Computed values

diffusion of the Ni vacancy along the coincidence interface of Si-terminated NiSi2(111) with Ta-terminated WC-type TaN(0001), matched at 7:12 surface cells, rotated by 10.9°, TaN strained by -1% and -1% / DFT (PBEsol) (remark: the same calculation in r2SCAN missed its lab check; an idealized interface) / migration barrier along [-101]: 1.37 eV / migration barrier along [1-21]: 1.37 eV / lowest-direction migration energy relative to bulk: -0.78 eV / migration barrier in the easiest direction minus the bulk's, plus the segregation energy: -1.21 eV